Simulation summary

Compound; System; Method; Remark; Lower limit of log10 of the uptake rate on TiN(100) over that on Al2O3 at 250 °C; Lower limit of log10 of the uptake rate on TiN(100) over that on Al2O3 at 350 °C; Upper bound of the log10 uptake-rate ratio of TiN(100) to Al2O3 at 250 °C; Upper bound of the log10 uptake-rate ratio of TiN(100) to Al2O3 at 350 °C
uncovered TiN(100) compared with amorphous Al2O3 having an OH density of 7.2 nm⁻²; "initial uptake of bis(cyclopentadienyl)dihydridomolybdenum after the inhibitor acetic acid (100 Pa; a full layer wherever it stays), precursor partial pressure 10 Pa"; transition-state theory on optB88-vdW//r²SCAN+rVV10 (no better than guessing on published processes); "r2SCAN+rVV10 missed its lab check on sticking probabilities; first steps on ideal surfaces, not a film's selectivity; one patch of a glass that a learned potential made; the limits are for a further step that takes 1 s or no time; the slab has a lower form; this approach missed its lab check on selectivity; uptake on Al2O3 is rough; uptake on TiN(100) is rough"; -2.8; -4.6; -0.7; 1.0